HfO2 (Pca21), N on O's site next to Sc on Hf's site, charge +3, at a 3-fold site of O, C1 symmetry / PBEsol at r²SCAN's lattice / mean N–O distance (defect N to 2 O neighbours) 1.360 Å